Simulation summary

With DFT (r2SCAN), we obtain for M-type lutetium tantalate (-0.5% uniaxial strain along [001]) an a-axis length of 6.907 Å, a unit-cell edge length b of 10.85 Å, a lattice parameter c of 5.000 Å, a ρ_calc of 9.840 g cm⁻³, an avg. NN distance rNN of 1.952 Å and a shortest Ta nearest-neighbour distance of 1.861 Å. In the lab, unstrained LuTaO4 (phase not stated) shows a density of 9.75 g/cm³.

With DFT (r2SCAN), we obtain for Ba2AgAuSb2 (Pc) (+1% uniaxial strain along [100]) an a-axis length of 6.827 Å, a unit-cell edge length b of 6.737 Å, a lattice parameter c of 8.978 Å, a ρ_calc of 7.155 g cm⁻³, an avg. NN distance rNN of 3.051 Å and a shortest Sb nearest-neighbour distance of 2.758 Å.